First-principles data

compound & space group & case & theory & remark & defect formation energy [eV] \\
\hline
OsRuAl4 & C2/m & neutral Ru-on-Os antisite, 36-atom cell, from the pure elements & DFT-PBE & doubtful: it includes the strain energy of another functional's geometry & -0.32 \\
MoVS$_{3}$Se & P3m1 & neutral vanadium monovacancy (v$_\text{V}$), 24-atom cell, from the pure elements & DFT (LDA) & doubtful: it includes the strain energy of another functional's geometry & 5.57 \\
Co$_{3}$NiSi$_{8}$ & Cmmm & neutral interstitial Co (Co$_\text{i}$), 24-atom cell, from the pure elements & DFT-PBEsol & - & -0.17 \\
WMo$_{2}$C$_{3}$ & P-6m2 & neutral Mo monovacancy (V$_\text{Mo}$), 24-atom cell, from the pure elements & DFT-PBEsol & - & 6.38 \\
GeSb$_{2}$Se$_{4}$ & R3m & neutral Se monovacancy (V$_\text{Se}$) (site 1 of 4), 28-atom cell, from the pure elements & DFT-PBEsol & doubtful: it includes the strain energy of another functional's geometry & 1.76 \\
rutile SnO2 & P42/mnm & neutral H interstitial, 24-atom cell, Sn-rich & DFT (LDA) & doubtful: it includes the strain energy of another functional's geometry & 0.22 \\
TaTiB$_{4}$ & P6/mmm & neutral Ti monovacancy (V$_\text{Ti}$), 24-atom cell, from the pure elements & SevenNet-l3i5 (machine-learned potential) & - & 3.71 \\
LiAuAsCl & Pmmn & neutral antisite Au on the Cl sublattice (Au$_\text{Cl}$), 32-atom cell, from the pure elements & PET-OMAD-S (machine-learned potential) & - & 3.03 \\
MgGeO3 & R32 & neutral Ge-on-Mg antisite, 40-atom cell, from the pure elements & DFT-PBE & - & 5.20 \\
In$_{2}$AlP$_{2}$As & P-3m1 & neutral Al monovacancy (V$_\text{Al}$), 24-atom cell, from the pure elements & MACE-MPA-0 (machine-learned potential) & - & 2.38 \\
Ni3RuSi8 & Pm-3m & neutral Ni vacancy, 24-atom cell, from the pure elements & WC & doubtful: it includes the strain energy of another functional's geometry & 2.35 \\
Sb$_{4}$S$_{3}$Te$_{3}$ & P1 & neutral Te monovacancy (V$_\text{Te}$) (site 3 of 3), 40-atom cell, from the pure elements & r²SCAN+D4 & doubtful: it includes the strain energy of another functional's geometry & 0.70 \\
Ba2LaTaO6 & R-3 & neutral O vacancy, 30-atom cell, from the pure elements & SevenNet-l3i5 (machine-learned potential) & - & 6.17 \\
TaNb$_{5}$AsP$_{5}$ & Cm & neutral P monovacancy (V$_\text{P}$) (site 1 of 5), 36-atom cell, from the pure elements & SevenNet-l3i5 (machine-learned potential) & - & 3.34 \\
MoSSe & P-6m2 & neutral antisite Se on the S sublattice (Se$_\text{S}$), 24-atom cell, from the pure elements & r²SCAN+rVV10 & doubtful: it includes the strain energy of another functional's geometry & 0.49 \\
CaIrO$_{3}$ & Cmcm & neutral O monovacancy (V$_\text{O}$) (5-fold site), 30-atom cell, from the pure elements & DFT (r2SCAN) & doubtful: it includes the strain energy of another functional's geometry & 3.53 \\
wurtzite GaN & P63mc & neutral Ga vacancy, 36-atom cell, Ga-rich & PET-OMat-S+D3(BJ) (machine-learned potential) & - & 7.61 \\
Y$_{3}$ScCu$_{4}$ & Im-3m & neutral Y monovacancy (V$_\text{Y}$), 32-atom cell, from the pure elements & DFT-PBE & - & 2.17 \\
Ti$_{4}$CN$_{3}$ & P-3m1 & neutral C monovacancy (V$_\text{C}$), 32-atom cell, from the pure elements & PET-OMat-S (machine-learned potential) & - & 1.88 \\
HfTi3O8 & P2 & neutral Ti vacancy (site 3 of 3), 24-atom cell, from the pure elements & SCAN & doubtful: it includes the strain energy of another functional's geometry & 17.81 \\
GeSi$_{9}$C$_{4}$ & Cm & neutral interstitial Si (Si$_\text{i}$), 42-atom cell, from the pure elements & DFT (LDA) & doubtful: it includes the strain energy of another functional's geometry & 3.38 \\
cubic NbC & - & neutral Nb monovacancy (V$_\text{Nb}$), 54-atom cell, C-rich & SevenNet-l3i5 (machine-learned potential) & - & 3.43 \\
MoRuP & P31m & neutral H interstitial (H$_\text{i}$), 27-atom cell, from the pure elements & SCAN & doubtful: it includes the strain energy of another functional's geometry & 0.54 \\
Si & R-3m & neutral Cu interstitial (Cu$_\text{i}$), under -2% of biaxial strain in the (111) plane, 32-atom cell, from the pure elements & DFT (LDA) & - & 1.56 \\
Al$_{2}$AsP & P-4m2 & neutral As monovacancy (V$_\text{As}$), 32-atom cell, from the pure elements & DFT-PBE & - & 3.77 \\
SnGe$_{4}$Te$_{5}$ & Cm & neutral antisite Ge on the Te sublattice (Ge$_\text{Te}$) (site 4 of 5), 30-atom cell, from the pure elements & revTPSS & doubtful & 1.37 \\
GaAlNAs & P3m1 & neutral antisite Ga on the Al sublattice (Ga$_\text{Al}$) (site 1 of 3), 36-atom cell, from the pure elements & optB88-vdW & doubtful: it includes the strain energy of another functional's geometry & 0.74 \\
RuAl$_{2}$ & I4/mmm & neutral antisite Al on the Ru sublattice (Al$_\text{Ru}$), 27-atom cell, Al-rich & SevenNet-l3i5 (machine-learned potential) & - & 0.29 \\
CsBC$_{7}$ & Amm2 & neutral B monovacancy (V$_\text{B}$), 36-atom cell, from the pure elements & WC & doubtful: it includes the strain energy of another functional's geometry & 6.60 \\
W$_{2}$S$_{3}$Se & P-3m1 & neutral Se monovacancy (V$_\text{Se}$), 36-atom cell, from the pure elements & PBE+D3(BJ) & - & 2.72 \\
GaAl$_{5}$P$_{6}$ & P1 & neutral antisite Ga on the Al sublattice (Ga$_\text{Al}$) (site 3 of 5), 48-atom cell, from the pure elements & DFT-PBEsol & - & 0.36 \\
1T-PtTe$_{2}$ & - & neutral antisite Te on the Pt sublattice (Te$_\text{Pt}$), 27-atom cell, Te-rich & DFT-PBE & doubtful & 0.81 \\